Q: What does DFT-PBEsol give for a (10-10)-oriented slab of cadmium(II) selenide (CdSe) (about 11 Å thick, with S for the outermost Se)?
A: The ionization potential (IP) is 5.86 eV.

Task: estimate the hybrid DFT (HSE06) result for La2Ti13Se12 (C2/m) (far pair) (remark: doubtful: it includes the strain energy of another functional's geometry).
Answer: pair interaction energy (negative = attractive) -1.742 eV

Task: estimate the DFT-PBEsol result for a neutral N interstitial defect (N<sub>i</sub>) in Al2 C2 Nb3 W1 (P3m1) (32-atom cell).
Answer: density of states within about 0.4 eV of the Fermi energy 0.378 states/eV per atom

Q: What does DFT (r2SCAN) give for Nb3 Ti1 (P4/mmm)?
A: The density of states within about 0.4 eV of the Fermi energy is 1.495 states/eV per atom.

Q: What does DFT (r2SCAN) give for a substitutional Li impurity at the Ag site (Li<sub>Ag</sub>) in Ag2 Au4 Pd5 (P-1) (1 in 6)?
A: The substitution energy is -0.96 eV.

Task: estimate the DFT-PBEsol result for a substitutional Zr impurity at the Ti site (Zr<sub>Ti</sub>) (site 1 of 2) in Cr2 Hf1 N5 Ti2 (R3m) (1 in 8).
Answer: density of states within about 0.4 eV of the Fermi energy 0.461 states/eV per atom, spin polarisation in the vicinity of the Fermi level 22.19 %, net spin magnetic moment per cell 18.94 μB and largest atomic spin magnetic moment 2.194 μB

Q: What does DFT-PBEsol give for Ag2AlGaTe4 (I-4)?
A: The D<sub>calc</sub> is 5.718 g/cm³, the average nearest-neighbor distance ⟨d<sub>NN</sub>⟩ is 2.662 Å, the lattice parameter along the a axis is 6.277 Å, the c is 12.13 Å, the Al–neighbour distance averaged over the 4 closest atoms is 2.635 Å and the Ga–neighbour distance averaged over the 4 closest atoms is 2.638 Å.

Task: estimate the r2SCAN+D3(BJ)-ATM result for the (001) facet of Cd1 Na1 O2 Rb1 (C2/c) (4.8 Å film).
Answer: calculated band gap 1.54 eV

Q: What does optB88-vdW give for a substitutional Br impurity at the Se site (Br<sub>Se</sub>) (site 5 of 5) in Nb1 Se5 Te3 W3 (P1) (1 in 10)?
A: The density of states within about 0.4 eV of the Fermi energy is 0.367 states/eV per atom.

Q: What does r2SCAN+rVV10 give for the (110) facet of Ag3 Al3 Cu1 (I4mm) (6.3 Å film) (remark: doubtful)?
A: The density of states within about 0.2 eV of the Fermi energy is 0.303 states/eV per atom.

Task: estimate the r2SCAN+D3(BJ)-ATM result for a substitutional Ti impurity at the Bi site (Ti<sub>Bi</sub>) (site 1 of 2) in Bi3 Se4 (R-3m) (1 in 12).
Answer: density of states within about 0.4 eV of the Fermi energy 0.466 states/eV per atom, spin polarisation in the vicinity of the Fermi level 20.56 %, net spin magnetic moment per cell 1.883 μB and largest atomic spin magnetic moment 1.338 μB

Q: What does MS-PBEl give for the (110) surface of RuIr (I41/amd) (8.1 Å film)?
A: The WF is 4.36 eV.

Q: What does hybrid DFT (HSE06) give for a freestanding sheet of At2 Pb1 (P6<sub>3</sub>mc) (1 layer)?
A: The electron effective mass is 0.20 m_e.

Task: estimate the r2SCANh result for Br1 Ca1 S1 Tl1 (R3m).
Answer: calculated band gap 3.20 eV

Task: estimate the hybrid DFT (HSE06) result for a substitutional Na impurity at the Li site (Na<sub>Li</sub>) in Ge1 Li1 Lu1 Ni1 (F-43m) (1 in 8).
Answer: calculated energy gap between occupied and unoccupied states 0.719 eV

Q: What does mBEEF give for a neutral Zn-on-Mg antisite in MgCdZnO3 (P-4m2) (48-atom cell, from the pure elements) (remark: doubtful: it includes the strain energy of another functional's geometry)?
A: The formation energy is 2.63 eV.

Task: estimate the hybrid DFT (HSE06) result for the (100) facet of Al4 Ge2 Rh1 Y2 (I4/mmm) (8.3 Å film).
Answer: calculated band gap 0.00 eV

Q: What does evGW0@PBEsol give for a freestanding sheet of Br1 Rh1 Te1 (P3m1) (1 layer)?
A: The calculated E<sub>g</sub> (direct) is 2.822 eV.

Q: What does rev-vdW-DF2 give for a substitutional Mg impurity at the In site (Mg<sub>In</sub>) in In1 Si1 Te3 (P-31m) (1 in 6) (remark: doubtful)?
A: The substitution energy is -0.72 eV.

Task: estimate the DFT-PBEsol result for the (100) facet of Al1 Ga2 Mn3 (Cmmm) (7.6 Å film).
Answer: calculated band gap 0.00 eV

Task: estimate the DFT-PBEsol result for a neutral Pt vacancy (site 3 of 4) in ScPt9Sn2 (P4/mmm) (24-atom cell, from the pure elements).
Answer: formation energy 1.18 eV

Q: What does HISS give for the (0001) surface of Ba3Sr3Ca (P63/m) (13.7 Å film)?
A: The WF is 2.59 eV.

Task: estimate the DFT (r2SCAN) result for Ba1 P2 Rh1 Ti1 (I-4m2).
Answer: lattice parameter along the a axis 3.973 Å and c 13.20 Å

Q: What does DFT (r2SCAN) give for neutral antisite Re on the Li sublattice (Re<sub>Li</sub>) in Ca2 Li1 O6 Re1 (C2/m) (40-atom cell)?
A: The average outward displacement of the defect's nearest neighbors is -0.114 Å and the maximum change in position of a host atom is 0.187 Å.

Q: What does N12-SX give for a substitutional Ge impurity at the N site (Ge<sub>N</sub>) in β-strontium carbodiimide (R-3m) (1 in 16)?
A: The calculated largest E<sub>g</sub> near the Fermi energy is 2.141 eV, the calculated energy gap between occupied and unoccupied states is 0.000 eV, the net spin magnetic moment per cell is 1 μB and the largest atomic spin magnetic moment is 0.330 μB.

Task: estimate the HSEsol result for At6 Rb2 Te1 (I4/m).
Answer: calculated band gap 1.60 eV

Task: estimate the DFT (r2SCAN) result for Al2 Bi2 O7 Sr1 (R32).
Answer: lattice parameter along the a axis 5.433 Å and c 23.37 Å

Task: estimate the DFT (r2SCAN) result for the (110) facet of Fe2 Ge1 Mn1 (F-43m) (6.0 Å film).
Answer: total magnetic moment per atom 2.25 μ_B/atom

Task: estimate the DFT (r2SCAN) result for a neutral Ga vacancy (site 1 of 2) in In2GaAlP4 (Pm) (32-atom cell, from the pure elements).
Answer: formation energy 4.61 eV

Task: estimate the DFT (LDA) result for Ga2BiSb (P-4m2).
Answer: V/N 29.6 Å³ per atom

Q: What does rVV10 give for a freestanding sheet of As1 Ge1 Se1 (C2/m) (3 layers)?
A: The electron affinity is 4.69 eV.

Q: What does DFT (r2SCAN) give for Ce2CuPtIn (Pmc21)?
A: The calculated band gap is 0.00 eV.